Q: What does r²SCAN+rVV10//rev-vdW-DF2 give for scission of surface-bound Ru(C₂H₄)Cl₃ into surface-bound RuCl₃ and C₂H₄ on Ru(0001) (remark: the same calculation in rev-vdW-DF2 missed its lab check; further bonds break past the saddle)?
A: The forward barrier Ea,fwd, referenced to the adsorbed reactant is 0.58 eV.

Task: estimate the rev-vdW-DF2 result for the reaction Mo(C6H6)* → Mo(cyclo[CCHCHCHCHCH])* + H* on Mo(111) (remark: this method missed its lab check).
Answer: forward barrier Ea,fwd, referenced to the adsorbed reactant 0.82 eV